compound  space group  case  functional  remark  ΔQ (+6/+5) [amu^½ Å]  maximum atomic displacement between charge states +6 and +5 [Å]
β-Ga2O3  C2/m  Te on O's site, on the O site with 4 Ga neighbours at a mean 2.01 Å, net spin 0 μB at charge +6 and 1 μB at charge +5, in a metastable form at charge +5  r²SCAN  it has rearranged away from the named sites; the same atoms are lower as another defect; one charge is never the lowest (negative U); an unsure charge correction  4.49  0.59